Within HSE, a V_N–H pair near the Al2O3/GaN(0001) heterointerface (at a depth of 1.5 Å in GaN, measured from interface 1 between its Ga face (0001) and Al2O3) (remark: one site in one model; its depth differs with its charge) is found to have a total spin magnetization in charge state -1 of 1 μ_B, a shortest interatomic distance from the H atom to a bonded neighbour, Ga, charge state -1 of 1.633 angstrom, a q_IAO(H), charge state -1 of -0.15 e and a Hirshfeld spin population of the most spin-polarized atom, Ga, charge state -1 of 0.20 μ_B.
Within r2SCAN+rVV10, Ba/Ta co-substituted Pca2₁ HfO2 (Ba on 6.25% of cation sites, Ta on 12.5% of cation sites) (zero stress, one Hf26Ta4Ba2O64 special quasirandom structure (SQS)) is found to have a Ta effective coordination number of 6.5, a mean interatomic distance from Ta to its bonded neighbors of 2.042 angstrom, a Hf effective coordination number of 6.6, a mean interatomic distance from Hf to its bonded neighbors of 2.132 angstrom, a Ba effective coordination number of 6.8 and a mean interatomic distance from Ba to its bonded neighbors of 2.504 angstrom.
C at the Σ5 (310)[001] symmetric tilt boundary in body-centred cubic W (solute coverage of 1.26 nm⁻²) was studied in GGA-PBEsol (remark: the same calculation in r2SCAN missed its lab check), where its strongest-binding-site segregation energy, relative to the most stable site in bulk W (negative if bound) equals -2.89 eV.
Within RPBE//rev-vdW-DF2, the cleavage of adsorbed SiC(CH3)(NCH3)2 into a surface-bound N,N'-dimethylacetamidinate ligand and one silicon adatom on Co(0001) (Me-amd: N,N'-dimethylacetamidinate) (remark: no saddle was found on the path; the top lies below the separated reactants or products) is found to have a top of the proposed energy profile, referenced to the adsorbed reactant of -0.01 eV.
Within r2SCAN ΔSCF on r2SCAN+rVV10 geometries, a C atom (bonded to 2 H and 2 C) of intact adsorbed (3-aminopropyl)triethoxysilane on amorphous SiO2 with 4.1 F per nm² (coverage 0.69 per nm²) (remark: not checked against measurements; one small patch, and a learned potential made the glass; the surface is metastable, as it has a lower form) is found to have a core-level C 1s binding-energy shift (relative to C bonded to 2 H and 2 C in gaseous APTES) of 0.53 eV, an initial-state part of the C 1s shift (relative to C bonded to 2 H and 2 C in gaseous APTES) of 1.37 eV and a final-state (screening) part of the C 1s shift (relative to C bonded to 2 H and 2 C in gaseous APTES) of -0.84 eV.
Within r²SCAN, polar orthorhombic (Pca21) Hf0.5Zr0.5O2 with Ba on 3.12% of the cation sites and compensating vacancies on 1.56% of the O sites (biaxially strained (-2%) (001) film, single Zr16Hf15BaO63 SQS, coherent polarization reversal, O-crossing path through Pbcm (cation planes traversed)) (remark: the same calculation in r2SCAN+rVV10 missed its lab check; real films switch at far lower fields) is found to have a forward intrinsic coercive field (maximum-slope estimate from the switching path) of 18.2 MV/cm and an E_c,int from the path's maximum slope, backward direction of 19.8 MV/cm.
Within r²SCAN, the point defect Nb_Ti in TiSi (Pnma, No. 62) is found to have a Bader charge on Nb of 0.86 e, a local magnetic moment on Nb of 0 μ_B, a relaxation volume ΔV_rel of 1.1 Å³, a d_min(Nb-Si) of 2.58 angstrom and a d_min(Nb-Ti) of 3.18 angstrom.
An O atom (of a hydroxyl; neighbours In at 2.20 Å (which has 5 O), In at 2.21 Å (6 O), Zn at 2.38 Å (5 O); H at 0.965 Å; 0.97 Å from the defect) at interstitial H (charge -1; as a hydroxyl; nearest metals Zn at 2.6 Å, Zn at 2.6 Å, In at 2.6 Å, In at 2.6 Å and Ga at 2.7 Å) in amorphous oxide with a metal composition of In:Ga:Zn = 5:1:3 was studied in r²SCAN (remark: such values missed their lab check; a learned potential made the glass; metals trap two of the electrons, and in HSE06 such forms are almost never as stable as charge +1; includes a lasting rearrangement of the glass), where its ¹⁷O quadrupolar coupling constant C_Q equals -6.18 MHz and its asymmetry parameter η of the electric field gradient tensor equals 0.24.
N_O point defect close to the interface of amorphous Al2O3 on amorphous InGaZn4O7 (z = 6.4 Å into amorphous InGaZn4O7, with z = 0 at interface 1) was studied in r²SCAN (remark: one site in one model; one charge is only metastable; the glass itself may hold the carrier; includes a wider rearrangement of the stack; the same calculation in HSE06 missed its lab check), where its (+4/+3) charge transition level above the VBM of amorphous InGaZn4O7 equals -0.02 eV.
Within CCSD(T)//ωB97X-D3(BJ), the gas-phase ligand-exchange reaction HfHCl3 + SiH4 → HfH2Cl2 + SiH3Cl (remark: not checked against measurements) is found to have a heat of reaction ΔH at 298 K of 128.9 kJ mol⁻¹.
Within r2SCAN+rVV10 on rescaled PBEsol geometries, adsorbed P* on the (0001) facet of Ru (P63/mmc, No. 194) (unreconstructed, B-type step (close-packed, triangular microfacet) on the vicinal (01-19) surface, mean terrace width 10.5 Å, alternating A and B steps, one P per 8.1 Å of step edge) (remark: this method missed its lab check) is found to have an energy gain on moving from the preferred terrace site to the preferred step site (positive if more stable at the step) of 0.37 eV, a change in step formation energy per unit length when P moves from a terrace site to a step site of -46 meV/Å, a log10 of the step-to-terrace site occupancy ratio (most stable site of each, dilute Boltzmann estimate at 25 °C) of 6.2, a log10 of the step-to-terrace site occupancy ratio (most stable site of each, dilute Boltzmann estimate at 200 °C) of 3.9 and a log10 of the step-to-terrace site occupancy ratio (most stable site of each, dilute Boltzmann estimate at 400 °C) of 2.8.
Within GGA-PBEsol, a single Sb adatom at an A step (with a square microfacet) of Re(0001) is found to have an E(step foot) − E(terrace) of -1.159 eV.